First-principles data

an O adatom on bare TiC(100) was studied in r²SCAN+rVV10, where its minimum adatom–C distance at the TS of the lowest-barrier hop equals 1.80 Å, its adatom height at the transition state of the easiest hop, relative to the clean surface's outermost atom equals 1.00 Å, its Bader charge at the saddle point of the lowest-barrier hop equals -0.86 e and its abs(ms) of the adatom from Hirshfeld partitioning, saddle point of the lowest-barrier hop equals 0.00 Bohr magnetons.